Task: estimate the one-shot HSE06 on r2SCAN+rVV10 orbitals and geometries result for an unsupported 6-cation-layer (001) slab cleaved from ferroelectric o-HfO$_{2}$ (Pca21) (1×2 slab, polar c axis, OH⁻ and H⁺ adsorbed on the positive and negative faces respectively (2 each), 2 In-for-Hf substitution and 1 O vacancy, counts per 52 Å² cell, dopants mid-slab) (remark: not checked against measurements).
Answer: solution energy (taking up bixbyite In2O3 and giving off monoclinic HfO2) 0.075 eV per In